Simulation summary

DD-PBE0 gives F on O's site in amorphous In-Zn oxide (In:Zn = 1:5) (at an O site originally bonded to Zn at 1.96 Å, Zn at 1.99 Å, Zn at 2.01 Å, Zn at 2.09 Å, Fermi level at the conduction band minimum, against ½F2 and ½O2) (remark: a learned potential made the glass; not checked against measurements; one site in one model) a formation energy of the defect in the +1 charge state of -0.75 eV.
HSE06 predicts that chlorine interstitial (Cl_i) in a-In-Ga-Zn-O with In:Ga:Zn = 10:1:1 (site optimized at q = -1 to chloride, Cl bound to In neighbors at 2.68 Å, 2.75 Å and 2.82 Å, εF at the CBM, Cl chemical potential from ½Cl2) (remark: a learned potential made the glass; not checked against measurements; one site in one model) has a formation energy of the defect in the -1 charge state of -0.18 eV.
DD-PBE0 predicts that interstitial N2 in a-InGaZnO with In:Ga:Zn = 4:1:1 (cavity-adjacent position occupied in the 0 charge state by molecular N2, both N atoms uncoordinated by metal, εF at the CBM, chemical potential taken from N2 gas) (remark: a learned potential made the glass; not checked against measurements; without dispersion; one site in one model) has a formation energy of the defect in the 0 charge state of 1.81 eV.
r²SCAN+rVV10//rev-vdW-DF2 gives cyclic CH2CH2CH2CH2CH adsorbed on the Ni(111) surface (remark: the same calculation in rev-vdW-DF2 missed its lab check) an E_form using CH4 gas and H2 gas as references of 3.96 eV.
r2SCAN gives nitrogen substituting for oxygen in amorphous indium gallium zinc oxide (In:Ga:Zn = 2:3:1) (site mean, EF set to the CBM, μ values = ½E(N2) and ½E(O2)) (remark: a learned potential made the glass; not checked against measurements, and a related check on crystals missed; a single hole may be bound too weakly) a formation energy of the defect in the 0 charge state of 4.66 eV.
HSE06 predicts that hydrogen interstitial (H_i) in a-In-Ga-Zn-O with In:Ga:Zn = 2:1:1 (mean across 3 OH sites, each with 1 In and 2 Zn next to its O, Fermi level at the bottom of the conduction band, with respect to ½H2) (remark: a learned potential made the glass; not checked against measurements) has a formation energy of the defect in the +1 charge state of -0.89 eV.
RPBE//rev-vdW-DF2 predicts that NHN on Ru(10-15) (remark: the same calculation in rev-vdW-DF2 missed its lab check) has an E_form using NH3 gas and H2 gas as references of 1.22 eV.
rev-vdW-DF2 gives the CHCHCHC adsorbate on the Co/Si-terminated CoSi(100) facet (remark: this method missed its lab check) an E_form using CH4 gas and H2 gas as references of 4.35 eV.
HSE06 gives interstitial C near the interface of SiO2 on the polar faces of 4H-SiC (1.0 Å into the amorphous SiO2 from interface 1, the Si face, (0001), of 4H-SiC against SiO2, bonded to 1 H + 1 O + 1 Si at charge +2, bonded to 1 O + 3 Si at charge -2, Fermi level at the VBM of 4H-SiC, against graphite) (remark: one site in one model; the defect moves or rebonds away from this site; not checked against measurements) a formation energy, charge state +2 of 2.51 eV, a formation energy, charge state +1 of 3.12 eV and a formation energy, charge state 0 of 3.00 eV.
rev-vdW-DF2 predicts that Ti(CH3NCH2) adsorbed on the (131) surface of C54-phase TiSi2 with mixed Si/Ti termination (lattice parameters a < b < c) (remark: this method missed its lab check) has a formation energy taking Ti(s), CH4(g), NH3(g) and H2(g) as the reference states of 0.81 eV.
rev-vdW-DF2 gives SiI3 on the Si-terminated (10-12) surface of TaSi2 (remark: this method missed its lab check; some starts fell apart, so it may be short-lived) a formation energy taking HI(g), SiH4(g) and H2(g) as reference states of -3.55 eV.
r²SCAN+rVV10//rev-vdW-DF2 predicts that BHCl on Ir(111) (remark: the same calculation in rev-vdW-DF2 missed its lab check) has a formation energy taking BH3(g), HCl(g) and H2(g) as reference states of -2.75 eV.
rev-vdW-DF2 predicts that CH3NH adsorbed on Sc/Si-terminated ScSi(010) (axes c < a < b) (remark: this method missed its lab check) has a formation energy taking CH4(g), NH3(g) and H2(g) as reference states of -0.32 eV.
RPBE//rev-vdW-DF2 predicts that Ru(cyclo[CH2CHCHCHCHCH]) adsorbed on Ru/Si-terminated CsCl-type RuSi(110) (remark: the same calculation in rev-vdW-DF2 missed its lab check) has a formation energy (reference species: Ru(s), CH4(g), H2(g)) of 7.66 eV.
HSE06 gives oxygen interstitial (O_i) in a-In-Ga-Zn-O with In:Ga:Zn = 2:1:2 (site where it relaxes to a peroxide ion in the 0 charge state, one O coordinated to Zn at 1.94 and 1.95 Å, the other to Ga at 1.90 Å and Zn at 2.10 Å, Fermi level at the CBM, relative to ½O2) (remark: a learned potential made the glass; not checked against measurements, and a related check on crystals missed; a single hole may be bound too weakly; one site in one model) a formation energy of the defect in the -1 charge state of 0.72 eV.
r²SCAN+rVV10//rev-vdW-DF2 gives HCOO adsorbed on Mo(110) precovered with 1.7 PhEt per nm² (1.75 nm² cell, PhEt: ethylbenzene) (remark: the same calculation in rev-vdW-DF2 missed its lab check on clean surfaces; the search may have missed a lower arrangement of the layer) a formation energy taking H2O(g), CH4(g) and H2(g) as reference states of -0.23 eV.
HSE06 gives extra O atom at an interstitial site near the amorphous HfO2/amorphous In3GaZn2O8 interface (1.8 Å into the amorphous In3GaZn2O8 from interface 1, bonded to 1 Hf + 1 O at charge +2, bonded to 1 Hf + 2 Zn at charge -2, Fermi level at the VBM of amorphous In3GaZn2O8, against O2 molecules) (remark: one site in one model; not checked against measurements) a formation energy, charge state 0 of 0.76 eV.
rev-vdW-DF2 gives SiN on Rh(211) (remark: this method missed its lab check) a formation energy taking NH3(g), SiH4(g) and H2(g) as reference states of -1.66 eV.
optB88-vdW//rev-vdW-DF2 predicts that RuCl adsorbed on the Al-terminated RuAl(100) surface pre-covered by 5.6 I nm⁻² (surface cell area 1.07 nm²) (remark: the same calculation in rev-vdW-DF2 missed its lab check on clean surfaces) has a formation energy (reference species: Ru(s), HCl(g), H2(g)) of 0.08 eV and an E_ads − E_ads(clean surface), positive if weaker of 0.76 eV.
r²SCAN+rVV10//rev-vdW-DF2 gives CH3NH on the Si-terminated (110) surface of Mo5Si3 (remark: the same calculation in rev-vdW-DF2 missed its lab check) a formation energy taking CH4(g), NH3(g) and H2(g) as reference states of -0.34 eV.
optB88-vdW//rev-vdW-DF2 gives a single C atom bound to the Al termination of γ-TiAl(110) (remark: the same calculation in rev-vdW-DF2 missed its lab check) an E_form using CH4 gas and H2 gas as references of 1.18 eV.
RPBE//rev-vdW-DF2 predicts that CH2C(C)OH on Cu(111) (remark: the same calculation in rev-vdW-DF2 missed its lab check) has a formation energy taking CH4(g), H2O(g) and H2(g) as reference states of 6.13 eV.
HSE06 predicts that F_O in a-In2O3 (O site initially coordinated by four In (2.17, 2.18, 2.29, 2.37 Å), Fermi level at the CBM, chemical potentials from ½F2 and ½O2) (remark: a learned potential made the glass; not checked against measurements; one site in one model) has a formation energy of the defect in the +1 charge state of -2.29 eV and a formation energy of the defect in the -1 charge state of 0.74 eV.
HSE06 predicts that one F atom replacing one O atom in amorphous In-Ga oxide (In:Ga atomic ratio 2:1) (O site initially coordinated by four In (2.08, 2.14, 2.15, 2.40 Å), Fermi level at the CBM, chemical potentials from ½F2 and ½O2) (remark: a learned potential made the glass; not checked against measurements; one site in one model) has a formation energy of the defect in the +1 charge state of -1.51 eV and a formation energy of the defect in the -1 charge state of 1.50 eV.
r²SCAN+rVV10//rev-vdW-DF2 gives the Mo2N(001) slab (β phase, Mo/N termination) with Mo(NH2)Cl2 adsorbed (remark: the same calculation in rev-vdW-DF2 missed its lab check; some starts fell apart, so it may be short-lived) a formation energy taking Mo(s), HCl(g), NH3(g) and H2(g) as the reference states of -4.19 eV.
optB88-vdW//rev-vdW-DF2 gives SiI2N(C(CH3)(NCH3))(CH3) adsorbed on Si-terminated IrSi(011) (axes b < a < c) (remark: the same calculation in rev-vdW-DF2 missed its lab check; some starts fell apart, so it may be short-lived) a formation energy relative to CH4(g), NH3(g), SiH4(g), HI(g) and H2(g) of -0.72 eV.
optB88-vdW//rev-vdW-DF2 gives H_ad on the Al/Rh-terminated (110) facet of RhAl (remark: the same calculation in rev-vdW-DF2 missed its lab check) a H2(g)-referenced formation energy of -0.43 eV.
DD-PBE0 gives nitrogen substituting for oxygen in amorphous InGaZnO4 generated with a cooling rate of 270 K/ps (O site coordinated by one Ga (1.84 Å), two Zn (1.98, 2.15 Å) and one In (2.20 Å) in the pristine host, Fermi level at CBM, relative to ½N2 and ½O2) (remark: a learned potential made the glass; not checked against measurements, and a related check on crystals missed; one site in one model) a formation energy of the defect in the +1 charge state of 6.49 eV and a formation energy of the defect in the -1 charge state of 3.30 eV.
HSE06 gives oxygen interstitial (O_i) in a-In-Ga-Zn-O with In:Ga:Zn = 1:4:1 (at a site where it rests at charge 0 as a peroxide ion, with O bonded to Ga at 1.85 Å, and O bonded to Ga at 1.87 Å, Ga at 2.26 Å, Fermi level at the conduction band minimum, against ½O2) (remark: a learned potential made the glass; not checked against measurements, and a related check on crystals missed; a single hole may be bound too weakly; one site in one model; includes a lasting rearrangement of the glass; a lower form of another sort isn't counted) a formation energy of the defect in the -1 charge state of 0.15 eV.
rev-vdW-DF2 gives the AlCl4 adsorbate on the Al/Ni-terminated NiAl(110) facet (remark: this method missed its lab check) a formation energy (reference species: Al(s), HCl(g), H2(g)) of -5.33 eV.
RPBE//rev-vdW-DF2 gives CH3N(C)CH3 adsorbed on Al/Co-terminated CoAl(110) (remark: the same calculation in rev-vdW-DF2 missed its lab check) a formation energy taking CH4(g), NH3(g) and H2(g) as reference states of 3.21 eV.
HISS predicts that F on O's site in amorphous In-Ga-Zn oxide (In:Ga:Zn = 2:1:3) (at an O site originally bonded to Ga at 1.89 Å, In at 2.09 Å, In at 2.19 Å, Fermi level at the conduction band minimum, against ½F2 and ½O2) (remark: a learned potential made the glass; not checked against measurements; one site in one model; may include the glass's own relaxation) has a formation energy of the defect in the -1 charge state of 0.90 eV.